Simulation summary

| Compound | Space group | System | Theory | Ru Mössbauer isomer shift with respect to ruthenium metal [mm/s] | eQV_zz(Ru) [mm/s] | EFG tensor eigenvalue V<sub>zz</sub> for Ru [×10²¹ V/m²] | Electric field gradient asymmetry η at the ruthenium nucleus |
|---|---|---|---|---|---|---|---|
| LiCdRuF6 | P-31c | 99Ru Mössbauer spectrum | r2SCAN | -0.76 | 1.49 | 19.2 | 0.00 |